Computed values

monoclinic HfO2(001) after amination, with bridge-bonded NH2 at 3.8 nm⁻² and bridge-bonded OH at 3.8 nm⁻², O atom (in CO2; bonded to C, and to Hf of the surface) of reacted CO2 (turned into CH2NO2 (with NH2 from the slab, on Hf)), adsorption density 0.95 nm⁻² by HSE06 ΔSCF on r²SCAN+rVV10 geometries (remark: its lab check passed, but had no case like this; the surface is metastable, as it has a lower form; other products may be lower) => BE(O 1s) relative to E_vac of the surface prior to adsorption (single-line experimental calibration) 536.44 eV, O 1s chemical shift referenced to the substrate's own O 1s line 1.75 eV